Computed values

HfScIr2 (Pm-3m); MACE-MPA-0 (machine-learned potential); formation energy: -1.0 eV/atom
orthorhombic In2GaBP4 (Pmm2); DFT (PBEsol); volume: 20 Å³/atom
orthorhombic Hf3Sn (Cmcm); r2SCAN meta-GGA; density of states within about 0.2 eV of the Fermi level: 0.680 states/eV per atom
tetragonal CoIrSi4 (P4/mmm); PET-OMat-S (machine-learned potential); elastic constant C44: 63.16 GPa; Poisson's ratio (Hill average): 0.362; longitudinal speed of sound in a polycrystal: 5.769 km/s; transverse speed of sound in a polycrystal: 2.684 km/s; elastic Debye temperature: 371.5 K
tetragonal ScMnNS (P4/mmm); mBEEF; formation energy: -1.1 eV/atom
orthorhombic Mg2HgS2Te (Imm2); MACE-MPA-0 (machine-learned potential); bulk modulus: 42 GPa
tetragonal CuTa2O6 (P42/mnm); WC; largest spin moment on one atom: 0.592 μB
AgBC4N4 (P-43m); BLYP; formation energy: 0.1 eV/atom
monoclinic HfWSe4 (P2/m); r2SCAN+rVV10; volume: 22 Å³/atom
HfZr3Ni2Ge2Si2 (Cm), at 5 GPa; r2SCAN meta-GGA; lattice constant a: 9.747 Å; lattice constant b: 3.861 Å; lattice constant c: 9.491 Å; density: 8.120 g/cm³; mean distance to the nearest neighbour: 2.467 Å; shortest distance from Zr to its first shell of neighbours: 2.692 Å
tetragonal In2ZnSnSe4 (I-42m); MS-PBEl (remark: doubtful: the gap is so narrow that the bands may be crossed or inverted); computed smallest direct gap: 0.027 eV
hexagonal ordered Ta0.5Nb0.5Co2 (P63mc), FM; DFT-LDA; density of states within about 0.4 eV of the Fermi level: 1.460 states/eV per atom; largest spin moment on one atom: 0.000 μB
hexagonal Zr3PdNiCuAl3 (P-6), +1.5% biaxial strain parallel to (11-20); DFT-LDA; density of states within about 0.2 eV of the Fermi level: 0.652 states/eV per atom
Mg6SnO8 (Fm-3m), +0.75% biaxial strain in the (001) plane; DFT (PBEsol); electron effective mass: 0.33 m_e
tetragonal Nb2Ag (P4/nmm); SevenNet-l3i5 (machine-learned potential); volume: 18 Å³/atom
delafossite ScCuO2 (R-3m), +1.5% biaxial strain parallel to (0001); PBEsol+U; energy relative to the unstrained cell: 3.716 meV/atom; mean in-plane stress, positive in tension: 3.361 GPa